Simulation summary

C6H6KLiO7 (P-1) was studied in r2SCAN+rVV10, where its elastic constant (C45) equals -2.0 GPa, its elastic constant (C46) equals -1.1 GPa and its elastic constant (C56) equals -0.8 GPa. Within r2SCAN meta-GGA, lutetium copper sulfide (LuCuS2) (P3m1) is found to have an elastic constant (C11) of 153 GPa, an elastic constant (C12) of 51.9 GPa, an elastic constant (C13) of 48.5 GPa, an elastic constant (C33) of 153 GPa, an elastic constant (C44) of 28.7 GPa and an elastic constant (C14) of 8.8 GPa.